Formula; System; Functional; Remark; Activation energy of the reverse reaction from the separately adsorbed products [eV]
the reaction MoF2* → MoF* + F* on Mo(110) precovered with 10.7 C per nm²; 1.12 nm² cell; rev-vdW-DF2; "this method missed its lab check on clean surfaces' barriers; the surface itself rearranges; the layer rearranges into a lower form than its reference; the layer has a lower arrangement that the search missed; the layer rearranges into a higher form than its reference, and a lower one may exist; may include a further rebuilding of the surface; the saddle is mainly another motion than the bond's breaking"; 0.10